DFT results

DFT (PBEsol) gives WGeSn (C2/m) a density of electronic states g(E) within roughly 0.2 eV on either side of the Fermi level of 0.345 states/eV per atom.